Calculated properties

clean W(110) vs. a-Si₃N₄, σ(NH₂) = 4.3 nm⁻², σ(NH) = 4.3 nm⁻², initial uptake of (tert-butylimido)tris(dimethylamido)tantalum after the inhibitor aniline (100 Pa; a layer with a one-molecule gap in each cell wherever it stays), p_precursor = 10 Pa
functional: transition-state theory on r²SCAN+rVV10 (no better than guessing on published processes)
remark: this method missed its lab check on sticking probabilities; first steps on ideal surfaces, not a film's selectivity; one patch of a glass that a learned potential made; the slab has a lower form; this approach missed its lab check on selectivity; uptake on W(110) may be too high
log10 of the uptake rate on W(110) over that on Si3N4 (150 °C): 1.1
log10 of the uptake rate on W(110) over that on Si3N4 (250 °C): 2.5